[r2SCAN+U] BaFeNi₃O₈ [C2/m, monoclinic], at 600 K: κ_L along a = 7.3 W m-1 K-1, lattice thermal conductivity along the b axis = 9.2 W m-1 K-1, κ_L along c = 3.6 W m-1 K-1
[r2SCAN+rVV10 and r2SCAN] CuKTe [P6₃/mmc, hexagonal]: mean LO phonon frequency ω_LO = 19 meV